Calculated properties

Within r2SCAN+U, NiMnF6 (I4/m) is found to have a maximum atomic magnetic moment μ_max of 2.57 Bohr magnetons, a magnetization of 0.57 T and a min(E_non-FM) − EFM of 15 meV per magnetic atom. Experimentally, NiMnF6 (LiSbF6 type, R-3) has a saturation moment per atom of 0.569 μB (4.2 K, magnetization vs 1/H).